DFT results

When SnHfSSe3 (#156) is calculated with optB88-vdW, the computed direct band gap is 1.103 eV. When Sr2MgAlIn2 (Cm) (+2.25% uniaxial strain along [010], other dimensions held) is calculated with MS-PBEl, the D(E) averaged from about 0.2 eV below to about 0.2 eV above EF is 0.414 states/eV per atom, the total energy per atom referenced to zero strain is 2.984 meV per atom and the uniaxial stress (+ tensile, − compressive) is 1.502 GPa. When ZnIn4As4S (R3m) (on the lattice of ZnIn4P4S) is calculated with r2SCAN, the computed band-gap energy is 0.46 eV. When SrCuInS3 (#63) is calculated with r2SCAN, the computed direct band gap is 0.846 eV. We ran r²SCAN+D3(BJ) on Cd2HgZnSe4 (#156) and found that its effective mass of electrons is 0.06 m0. When BeZn3S4 (#121) is calculated with PBEsol, the minimum optical phonon frequency ω_min at the Γ point (imaginary modes negative) is 97.97 cm⁻¹, the average lattice thermal conductivity at 300 K is 18.82 W/(m K), the in-plane (⊥ c) lattice thermal conductivity at 300 K is 19.01 W/(m K), the c-axis lattice thermal conductivity at 300 K is 18.44 W/(m K), the average lattice thermal conductivity of the isotopically pure crystal at 300 K is 20.06 W/(m K) and the average ε∞ is 5.928. We ran PBEsol on GaAlN2 (P3m1) (at 3 GPa) and found that its volume per atom is 10.8 Å³/atom. We ran r²SCAN-L on Rh2SnPb3 (Pn-3m) and found that its formation energy is -0.12 eV/atom. We ran BEEF-vdW on NbTaSi2C4 (#156) (-2.4% axial strain along [11-20] at fixed cross-section) and found that its D(E) averaged from about 0.2 eV below to about 0.2 eV above EF is 0.400 states/eV per atom, its total energy per atom referenced to zero strain is 8.782 meV per atom and its uniaxial stress (+ tensile, − compressive) is -9.421 GPa. When AlSCl (R3m) is calculated with PET-OMat-S+D3(BJ) (machine-learned potential), the average lattice thermal conductivity at 300 K is 7.258 W/(m K), the in-plane (⊥ c) lattice thermal conductivity at 300 K is 10.34 W/(m K), the c-axis lattice thermal conductivity at 300 K is 1.102 W/(m K) and the average lattice thermal conductivity of the isotopically pure crystal at 300 K is 7.431 W/(m K). When LiCuGa2Se4 (I-4) is calculated with r²SCAN+D4, the hole eff. mass (directional harmonic avg.) is 0.467 m0. We ran LDA on TaW3 (P4/mmm) and found that its formation energy is -0.09 eV/atom. We ran r2SCAN on SnGe7 (P-4m2) and found that its length of lattice vector a is 4.093 Å, its length of lattice vector c is 11.61 Å, its ρ_calc is 5.357 g/cm3 and its mean nearest-neighbour distance is 2.493 Å. When Cs2TlTaSe4 (#121) is calculated with r2SCAN, the highest phonon frequency at q = 0 for the cell used in the calculation is 273.7 cm⁻¹. When WRu2Ni (#123) is calculated with optB86b-vdW, the formation energy is -0.04 eV/atom. When Sr3Ca3Ga4As8 (C2) is calculated with HSE06, the volume per atom is 25.8 Å³/atom.